{"formula": "reaction SiH2SiH2* → 2 SiH2* on Ni-terminated δ-Ni2Si(100) (axes b < a < c) precovered with 13.4 Si per nm²", "case": "surface cell area 1.05 nm²", "xc": "RPBE//rev-vdW-DF2", "remark": "the surface itself rearranges; the barrier may be too high, as the path starts above the reactants' lowest state; the saddle has no imaginary mode on a rigid slab", "E_TS − E_IS, with the adsorbed reactant as initial state [eV]": 1.09}
{"formula": "reactant complex of the gas-phase abstraction Al(CH3CH(CH3)O)(CH3)2 + NH2 → Al(CH3CH(CH2)O)(CH3)2 + NH3", "case": "doublet state", "xc": "ωB97M-V//ωB97X-D3(BJ)", "remark": "not checked against measurements", "ΔH(298 K) relative to separated reactants [kJ/mol]": -119.5}
{"formula": "antiparallel bilayer CdI2-type CaBr2, sliding AbC AcB → AbC BaC", "case": "site letters run upward through the stack, cations lowercase and anions uppercase", "xc": "rev-vdW-DF2", "remark": "not checked against measurements", "lattice const. (fixed to the 1L value) [Å]": 4.216, "change in the electrostatic potential jump, upper minus lower vacuum [mV]": 68.6, "2D switchable OOP polarization (half the absolute change in dipole moment per area) [pC/m]": 0.304, "monolayer C11^2D [N/m]": 23.0, "monolayer C12^2D [N/m]": 4.4}
{"formula": "h-boron nitride", "sg": "P63/mmc", "case": "substitutional aluminum on the boron site neighboring a boron antisite on the nitrogen site, at the measured lattice, charge +3, spin 1/2, about Cs symmetry, nucleus: Al with 3 N at 1.98 to 1.99 Å and 1 B at 2.13 Å, part of the defect, 2.13 Å from the atom with the most spin", "xc": "DD-PBE0 on HSE06 geometries", "remark": "the isotropic part lacks core polarization", "isotropic ²⁷Al HFCC [MHz]": 180, "²⁷Al dipolar hyperfine coupling b (A_∥ = a_iso + 2b) [MHz]": 6.08}
{"formula": "monoclinic zirconia", "sg": "P21/c", "case": "substitutional chlorine on the oxygen site neighboring substitutional fluorine on the oxygen site, charge 0, on the O site with 3 Zr at 2.05 to 2.16 Å, atom: F with 3 Zr at 2.16 to 2.32 Å, 5 O at 2.51 to 2.74 Å and 1 Cl at 2.59 Å, part of the defect", "xc": "r2SCAN", "ground-state q_Bader(F) [e]": -0.81}
{"formula": "subsurface interstitial H under the ferromagnetic Ni(111) surface", "case": "the most weakly bound atom of an adsorbed layer of 10.5 H atoms/nm² (5 per cell), with the others left on the surface, most stable site 2.15 to 4.3 Å deep", "xc": "rev-vdW-DF2", "remark": "this method missed its lab check on pure metals", "ΔE vs. H(ads) [eV]": 0.64}
{"formula": "aluminum nitride", "sg": "P63mc", "case": "ordered alloy formed by replacing 1 out of every 8 N atoms with O, wurtzite structure, neutral Al8N7O cell of symmetry P1", "xc": "RPBE", "remark": "may be of another magnetic state; a metastable form, as the cell has a lower one with no load", "lattice constant a_avg expressed for the parent unit cell [Å]": 3.152, "c_avg (host-cell basis) [Å]": 5.122}
{"formula": "surface-bound H2O on aluminum-terminated NiAl(100)", "xc": "detailed balance with unit sticking on r2SCAN+rVV10//rev-vdW-DF2", "remark": "the same calculation in rev-vdW-DF2 missed its lab check on binding energies", "lg(k_des/s⁻¹) at T = 200 °C": 5.2, "lg(k_des/s⁻¹) at T = 300 °C": 7.0, "lg(k_des/s⁻¹) at T = 400 °C": 8.1}
{"formula": "amorphous indium gallium zinc oxide with an atomic ratio of In:Ga:Zn = 1:4:1", "case": "Ga atom (bonded to 4 O; 3.50 Å from the defect) at an O vacancy holding two H (charge 0; as two H on metals; the missing O was bonded to 2 Ga and 1 Zn; nearest metals Ga at 1.8 Å, Ga at 2.4 Å, Zn at 2.6 Å, Ga at 3.0 Å and Ga at 3.6 Å)", "xc": "r2SCAN", "remark": "not checked against measurements; a learned potential made the glass; includes a lasting rearrangement of the glass; with the core hole its sign may differ", "initial-state Ga 1s binding energy relative to the average for gallium in the defect-free film [eV]": -0.23, "Ga 1s BE shift (initial state only, same atom, defective minus pristine) [eV]": 0.09}
{"formula": "indium phosphide", "sg": "F-43m", "case": "Ge substituting for P at the P core of a 90° Shockley partial, Burgers vector 1/6⟨112⟩, line along ⟨110⟩, glide plane (111), core structure: glide set, with the double-period reconstruction, one defect per 16.7 Å of line", "xc": "HSE06 on r2SCAN geometries", "remark": "the same calculation in r2SCAN missed its lab check in Si; includes the potential of a charged line, which depends on the cell", "E_b to the dislocation (q = -1, E_b > 0 attractive) [eV]": 1.05}
{"formula": "MgO", "sg": "Fm-3m", "case": "Ti on Mg's site next to a vacancy of Mg, charge -2, spin 1, about C2v symmetry, nucleus: O with 5 Mg at 2.07 to 2.13 Å and 1 Ti at 2.21 Å, 2.21 Å from the atom with the most spin, mean of 2 alike", "xc": "PBEsol on HSE06 geometries", "isotropic hyperfine parameter a for ¹⁷O [MHz]": 0.47, "electron–nuclear dipolar coupling constant T for ¹⁷O (A∥ = A_iso + 2T) [MHz]": -1.64, "eQV_zz/h at the ¹⁷O nucleus [MHz]": -0.41, "Voronoi spin population of the atom [electrons]": 0.031}
{"formula": "4H-silicon carbide", "case": "substitutional arsenic on the silicon site neighboring substitutional oxygen on the carbon site, 4H polytype, charge +1, Cs symmetry, atom: the defect's O, with 3 Si as neighbours", "xc": "PBEsol at r2SCAN's lattice", "largest wavenumber from the one-atom partial Hessian (rest of the lattice frozen) [cm-1]": 536}